Computed values

crystal; space group; case; functional; result
C6H6N2OS2; P21; at 1 GPa; r2SCAN+D3(BJ); "lattice parameter along the a axis 8.915 Å; c-axis lattice parameter 9.873 Å; mass density 1.727 g/cm3; average distance from each atom to its closest neighbor 1.213 Å; min. H–1NN distance 1.012 Å; maximum distance from H to its first-shell neighbors 1.083 Å"
CdGa3; Cmmm; uniaxial strain ∥ [010]: +2%; r2SCAN; "lattice parameter along the a axis 6.186 Å; cell parameter along the b axis 8.474 Å; c-axis lattice parameter 2.914 Å; mass density 6.991 g/cm3; average distance from each atom to its closest neighbor 2.914 Å; min. Ga–1NN distance 2.914 Å"